When BiC2Hf4Sn in #187 is calculated with HSE06 (remark: doubtful), the density of electronic states g(E) within roughly 0.4 eV on either side of the Fermi level is 0.320 states/eV per atom.
We ran sX-LDA on Ti replacing Hf (Ti_Hf) in a sheet of HfS2 (11.1% Ti substitution) and found that its E_vac − E_VBM is 6.80 eV.
When MoNi2Ru2 in #107 is calculated with HISS, the calculated bandgap is 0.00 eV.
We ran PBEsol on a neutral missing Ge atom (V_Ge) (site 1 of 6) in CGe6Si in #1 (calculated in a cell of 32 atoms) (remark: doubtful: the result may have an error that comes from the set-up or the analysis) and found that its mean outward relaxation of the nearest neighbours around the defect is 0.428 Å.
When Mn replacing Al (Mn_Al) in L21 AlCu2Ti (site fraction 1/8) is calculated with TM (remark: doubtful: it includes the strain energy of another functional's geometry), the substitution energy E_sub is 1.28 eV.
When Sb replacing S (Sb_S) in Pt4SSe6Te in #1 (site fraction 1/4) is calculated with r2SCAN, the density of electronic states g(E) within roughly 0.4 eV on either side of the Fermi level is 0.210 states/eV per atom.
When Li2N5Ta3 in #12 is calculated with r2SCAN, the a is 9.817 Å, the b is 4.196 Å, the c-axis length is 9.632 Å and the cell angle beta (conventional cell) is 91.06 °.
When CuSScSe2Sr in #63 is calculated with r2SCAN, the formation energy is -1.77 eV per atom.
We ran r2SCAN on Cl replacing S (Cl_S) (next to 1 Mo and 2 W) in a sheet of MoS2Te2W (site fraction 1/12) (remark: doubtful) and found that its work function Φ is 3.29 eV.
When the (1 0 0) surface plane of Mg2N3Ta in #36 (thickness t = 10.1 Å) is calculated with HSE06, the surface formation energy is 1.25 J/m2.
We ran HSE06 on the (0 0 1) surface plane of Pb2STe in #12 (thickness t = 7.2 Å) and found that its CBM depth below vacuum is 3.78 eV.
When Au8CuTi in #12 is calculated with PBEsol, the density of electronic states g(E) within roughly 0.4 eV on either side of the Fermi level is 0.442 states/eV per atom and the energy of mixing ΔE_mix (reference states: TiAu9 and TiCu9, both in space group C2/m) is -24.86 meV atom⁻¹.